Ni4SiB [Pnma, No. 62] / r2SCAN meta-GGA / volume per atom 9.7 A^3/atom
SrTe2F11 [Ibam, No. 72] / r2SCAN meta-GGA / volume per atom 17.3 A^3/atom
fcc ErH3 / r2SCAN meta-GGA / volume per atom 8.1 A^3/atom
Er3CuSnS7 [P6_3, No. 173] / r2SCAN meta-GGA / volume per atom 20.9 A^3/atom
Ba2Mg15Al2 [R-3m] / r2SCAN meta-GGA / volume per atom 25.6 A^3/atom
Ba2SrSi2 [P4/mbm, No. 127] / r2SCAN meta-GGA / volume per atom 35.4 A^3/atom
YMn2B2 [C2/c] / r2SCAN meta-GGA / volume per atom 13.3 A^3/atom
Y2CuS4 [P2_1/m, No. 11] / r2SCAN meta-GGA / volume per atom 19.6 A^3/atom
ScNi6B4 [I-42m] / r2SCAN meta-GGA / volume per atom 9.4 A^3/atom
Ni14AlAs [P4/mmm, No. 123] / r2SCAN meta-GGA / volume per atom 10.8 A^3/atom
RaYF5 [C2/c] / r2SCAN meta-GGA / volume per atom 15.7 A^3/atom
Hf3CoIrCuAl3 [P-6, No. 174] / r2SCAN meta-GGA / volume per atom 16.1 A^3/atom
LaAgAuAl2 [I-4m2, No. 119] / r2SCAN meta-GGA / volume per atom 21.2 A^3/atom
Ba4SrAl5Sn [P-6m2] / r2SCAN meta-GGA / volume per atom 31.6 A^3/atom
NiRu2 [Cmcm, No. 63] / r2SCAN meta-GGA / volume per atom 12.5 A^3/atom
K2EuSi4O10 [P-1, No. 2] / r2SCAN meta-GGA / volume per atom 15.7 A^3/atom